Q: What does BEEF-vdW on rev-vdW-DF2 geometries give for an ordered monolayer of the carboxylic acid C12H24O2 (R-COOH → RCOO* + H*, R = undecyl, H* on a surface anion) on pristine α-Al2O3(0001) (remark: this kind of calculation missed its lab check)?
A: The packing density with the lowest energy per molecule (out of 2.56, 3.41 and 5.11) is 2.56 molecules/nm².

Task: estimate the BEEF-vdW on rev-vdW-DF2 geometries result for an ordered monolayer of the alkyne C12H5F17 (R-C≡CH → RCC* + ½ H2, R = 1H,1H,2H,2H-perfluorodecyl) on clean Ir(111) (remark: this kind of calculation missed its lab check).
Answer: packing density with the lowest energy per molecule (out of 2.24, 2.62 and 3.14) 2.62 molecules/nm²

Task: estimate the optB88-vdW on rev-vdW-DF2 geometries result for an ordered monolayer of the alkyne C20H38 (R-C≡CH → RCC* + ½ H2, R = octadecyl) on clean RuAl(110) surface (remark: this kind of calculation missed its lab check; r2SCAN+rVV10's magnetism here may be an artefact).
Answer: packing density with the lowest energy per molecule (out of 3.19, 3.99 and 5.32) 3.99 molecules/nm²

Q: What does r2SCAN+rVV10 on rev-vdW-DF2 geometries give for an ordered monolayer of the thiol C12H26S (R-SH → RS* + ½ H2, R = dodecyl) on clean Co(0001) (remark: this kind of calculation missed its lab check)?
A: The packing density with the lowest energy per molecule (out of 3.81, 4.76 and 5.44) is 5.44 molecules/nm².

Q: What does optB88-vdW on rev-vdW-DF2 geometries give for an ordered monolayer of the carboxylic acid C7HF5O2 (R-COOH → RCOO* + H*, R = pentafluorophenyl, H* on a surface anion) on (-111) face of bare monoclinic HfO2 (remark: this kind of calculation missed its lab check)?
A: The packing density with the lowest energy per molecule (out of 2.29 and 3.44) is 3.44 molecules/nm².

Task: estimate the optB88-vdW on rev-vdW-DF2 geometries result for an ordered monolayer of the carboxylic acid C12H25NO2 (R-COOH → RCOO* + ½ H2, R = 11-aminoundecyl) on bare Mo(110) (remark: this kind of calculation missed its lab check; at one density or more, a carboxylate has bent over, and binds through its carbon too).
Answer: packing density with the lowest energy per molecule (out of 3.58, 4.09 and 4.77) 3.58 molecules/nm²

Task: estimate the r2SCAN+rVV10 on rev-vdW-DF2 geometries result for an ordered monolayer of the sulfonic acid C4H10O3S (R-SO3H → RSO3* + H*, R = butyl, H* on a surface anion) on uncoated rutile-phase TiO2(110) (remark: this kind of calculation missed its lab check; sensitive to the slab's thickness; at one density or more, not every molecule is bonded to the surface; at one density or more, protons moved, so the layer isn't quite the equation's product).
Answer: packing density with the lowest energy per molecule (out of 2.61, 3.49 and 5.23) 2.61 molecules/nm²

Task: estimate the rev-vdW-DF2 result for an ordered monolayer of the carboxylic acid C7H5F9O2 (R-COOH → RCOO* + H*, R = 1H,1H,2H,2H-perfluorohexyl, H* on a surface anion) on clean AlN(10-10) surface (remark: this kind of calculation missed its lab check).
Answer: packing density with the lowest energy per molecule (out of 2.16, 2.59 and 3.24) 2.16 molecules/nm²

Q: What does optB88-vdW on rev-vdW-DF2 geometries give for an ordered monolayer of the carboxylic acid C5H10O2 (R-COOH → RCOO* + ½ H2, R = butyl) on clean Re(0001) (remark: this kind of calculation missed its lab check)?
A: The packing density with the lowest energy per molecule (out of 3.81, 4.36 and 5.08) is 4.36 molecules/nm².

Q: What does rev-vdW-DF2 give for an ordered monolayer of the alcohol C4H10O (R-OH → RO* + H*, R = butyl, H* on a surface anion) on bare MgO(100) (remark: this kind of calculation missed its lab check; at one density or more, protons moved, so the layer isn't quite the equation's product)?
A: The packing density with the lowest energy per molecule (out of 3.25, 3.79 and 4.55) is 3.25 molecules/nm².

Task: estimate the BEEF-vdW on rev-vdW-DF2 geometries result for an ordered monolayer of the thiol C11H22S (R-SH → RS* + ½ H2, R = undec-10-enyl) on clean TiN(100) surface (remark: this kind of calculation missed its lab check).
Answer: packing density with the lowest energy per molecule (out of 3.2, 3.74 and 4.48) 3.20 molecules/nm²

Task: estimate the r2SCAN+rVV10 on rev-vdW-DF2 geometries result for an ordered monolayer of the phosphonic acid C10H6F17O3P (R-PO(OH)2 → RPO3H* + H*, R = 1H,1H,2H,2H-perfluorodecyl, H* on a surface anion) on bare β-Ga2O3(010) (remark: this kind of calculation missed its lab check; at one density or more, protons moved, so the layer isn't quite the equation's product; at one density or more, includes a rearrangement of the surface).
Answer: packing density with the lowest energy per molecule (out of 1.46 and 2.91) 1.46 molecules/nm²

Q: What does optB88-vdW on rev-vdW-DF2 geometries give for an ordered monolayer of the phosphonic acid C11H26NO3P (R-PO(OH)2 → RPO3H* + ½ H2, R = 11-aminoundecyl) on clean Pt(111) (remark: this kind of calculation missed its lab check; at one density or more, includes a rearrangement of the surface)?
A: The packing density with the lowest energy per molecule (out of 3.75, 4.28 and 5) is 3.75 molecules/nm².

Q: What does rev-vdW-DF2 give for an ordered monolayer of the alkyne C14H26 (Ge-H* + R-C≡CH → Ge-CH=CHR*, R = dodecyl) on Ge(111) surface whose outermost atoms are each bonded to one terminal H (remark: this kind of calculation missed its lab check)?
A: The packing density with the lowest energy per molecule (out of 3.61 and 4.81) is 4.81 molecules/nm².

Task: estimate the optB88-vdW on rev-vdW-DF2 geometries result for an ordered monolayer of the thiol C6H5F9S (R-SH → RS* + ½ H2, R = 1H,1H,2H,2H-perfluorohexyl) on clean Rh(111) (remark: this kind of calculation missed its lab check).
Answer: packing density with the lowest energy per molecule (out of 2.3, 2.68 and 3.22) 3.22 molecules/nm²

Task: estimate the r2SCAN+rVV10 on rev-vdW-DF2 geometries result for an ordered monolayer of the amine C10H6F17N (R-NH2 → RNH2*, R = 1H,1H,2H,2H-perfluorodecyl) on clean Ti(0001) (remark: this kind of calculation missed its lab check; r2SCAN+rVV10's magnetism here may be an artefact; at one density or more, without spin, though the layer may be magnetic).
Answer: packing density with the lowest energy per molecule (out of 2.25, 2.69 and 3.37) 2.69 molecules/nm²

Task: estimate the optB88-vdW on rev-vdW-DF2 geometries result for an ordered monolayer of the alcohol C8H18O (R-OH → RO* + H*, R = octyl, H* on a surface anion) on clean wz-ZnO(10-10) surface (remark: this kind of calculation missed its lab check; at one density or more, protons moved, so the layer isn't quite the equation's product).
Answer: packing density with the lowest energy per molecule (out of 2.98, 3.98 and 4.47) 3.98 molecules/nm²

Q: What does rev-vdW-DF2 give for an ordered monolayer of the phosphonic acid C6H7O3P (R-PO(OH)2 → RPO3* + H2, R = phenyl) on bare NiAl(110) (remark: this kind of calculation missed its lab check; at one density or more, the molecules pull a cation off the surface, and may etch it)?
A: The packing density with the lowest energy per molecule (out of 3.46 and 4.33) is 3.46 molecules/nm².

Task: estimate the r2SCAN+rVV10 on rev-vdW-DF2 geometries result for an ordered monolayer of the phosphonic acid C2H7O3P (R-PO(OH)2 → RPO3H* + H*, R = ethyl, H* on a surface anion) on bare rutile SnO2(110) (remark: this kind of calculation missed its lab check; sensitive to the slab's thickness; at one density or more, not every molecule is bonded to the surface; at one density or more, a proton has passed between the heads, so the equation gives their average form; at one density or more, protons moved, so the layer isn't quite the equation's product).
Answer: packing density with the lowest energy per molecule (out of 2.33, 3.11 and 4.66) 2.33 molecules/nm²

Task: estimate the optB88-vdW on rev-vdW-DF2 geometries result for an ordered monolayer of the alcohol C18H38O (R-OH → RO* + H*, R = octadecyl, H* on a surface anion) on uncoated rutile-phase GeO2(110) (remark: this kind of calculation missed its lab check; sensitive to the slab's thickness; at one density or more, protons moved, so the layer isn't quite the equation's product).
Answer: packing density with the lowest energy per molecule (out of 2.8, 3.74 and 4.2) 2.80 molecules/nm²

Task: estimate the r2SCAN+rVV10 on rev-vdW-DF2 geometries result for an ordered monolayer of the carboxylic acid C19H38O2 (R-COOH → RCOO* + ½ H2, R = octadecyl) on bare β-Mo2N(001) (remark: this kind of calculation missed its lab check; r2SCAN+rVV10's magnetism here may be an artefact).
Answer: packing density with the lowest energy per molecule (out of 3.69 and 5.54) 5.54 molecules/nm²

Task: estimate the rev-vdW-DF2 result for an ordered monolayer of the phosphonic acid C4H11O3P (R-PO(OH)2 → RPO3H* + ½ H2, R = butyl) on bare θ-TaN(0001), ending in Ta (remark: this kind of calculation missed its lab check; at one density or more, a head's P has sunk onto the metal, so it's no plain phosphonate; at one density or more, a proton has passed between the heads, so the equation gives their average form; at one density or more, a packing that reacted further is lower, so the layer may not last).
Answer: packing density with the lowest energy per molecule (out of 3.36, 3.84 and 4.48) 3.84 molecules/nm²

Q: What does r2SCAN+rVV10 on rev-vdW-DF2 geometries give for an ordered monolayer of the amine C8H19N (R-NH2 → RNH2*, R = octyl) on bare W2N(001) crystallizing in the tetragonal β-Mo2N type (remark: this kind of calculation missed its lab check)?
A: The packing density with the lowest energy per molecule (out of 3.64 and 5.46) is 3.64 molecules/nm².

Q: What does rev-vdW-DF2 give for an ordered monolayer of the carboxylic acid C9H18O2 (R-COOH → RCOO* + ½ H2, R = octyl) on clean Ni(111) (remark: this kind of calculation missed its lab check)?
A: The packing density with the lowest energy per molecule (out of 3.85, 4.81 and 5.5) is 4.81 molecules/nm².

Task: estimate the BEEF-vdW on rev-vdW-DF2 geometries result for an ordered monolayer of the phosphonic acid C6H7O3P (R-PO(OH)2 → RPO3H* + ½ H2, R = phenyl) on clean Nb(110) (remark: this kind of calculation missed its lab check; at one density or more, a packing that reacted further is lower, so the layer may not last; at one density or more, a ring has leant over, and binds through its carbons; at one density or more, a proton has passed between the heads, so the equation gives their average form).
Answer: packing density with the lowest energy per molecule (out of 3.72, 4.34 and 5.21) 4.34 molecules/nm²

Task: estimate the optB88-vdW on rev-vdW-DF2 geometries result for an ordered monolayer of the carboxylic acid C13H23F3O2 (R-COOH → RCOO* + ½ H2, R = 12,12,12-trifluorododecyl) on clean Ta(110) (remark: this kind of calculation missed its lab check; at one density or more, a carboxylate has bent over, and binds through its carbon too).
Answer: packing density with the lowest energy per molecule (out of 3.26, 3.72 and 4.35) 3.26 molecules/nm²

Task: estimate the r2SCAN+rVV10 on rev-vdW-DF2 geometries result for an ordered monolayer of the alkene C8H8 (C-H* + R-CH=CH2 → C-CH2CH2R*, R = phenyl) on diamond(111):H at full coverage (one H per topmost C atom) (remark: this kind of calculation missed its lab check).
Answer: packing density with the lowest energy per molecule (out of 3.65, 4.56 and 5.21) 4.56 molecules/nm²

Task: estimate the optB88-vdW on rev-vdW-DF2 geometries result for an ordered monolayer of the carboxylic acid C13H23F3O2 (R-COOH → RCOO* + ½ H2, R = 12,12,12-trifluorododecyl) on clean Au(111) (remark: this kind of calculation missed its lab check; without the herringbone reconstruction).
Answer: packing density with the lowest energy per molecule (out of 3.43, 3.92 and 4.58) 4.58 molecules/nm²

Task: estimate the rev-vdW-DF2 result for an ordered monolayer of the carboxylic acid C9H18O2 (R-COOH → RCOO* + ½ H2, R = octyl) on clean Cu(110) (remark: this kind of calculation missed its lab check).
Answer: packing density with the lowest energy per molecule (out of 3.72, 4.46 and 5.58) 4.46 molecules/nm²

Q: What does r2SCAN+rVV10 on rev-vdW-DF2 geometries give for an ordered monolayer of the carboxylic acid C11H5F17O2 (R-COOH → RCOO* + ½ H2, R = 1H,1H,2H,2H-perfluorodecyl) on bare CoSi2(111), ending in a Si-Co-Si trilayer (remark: this kind of calculation missed its lab check)?
A: The packing density with the lowest energy per molecule (out of 2.34, 2.73 and 3.28) is 3.28 molecules/nm².

Task: estimate the optB88-vdW on rev-vdW-DF2 geometries result for an ordered monolayer of the thiol C6H5F9S (R-SH → RS* + H*, R = 1H,1H,2H,2H-perfluorohexyl, H* on a surface anion) on bare GaN(10-10) (remark: this kind of calculation missed its lab check).
Answer: packing density with the lowest energy per molecule (out of 2.03, 2.43 and 3.04) 2.03 molecules/nm²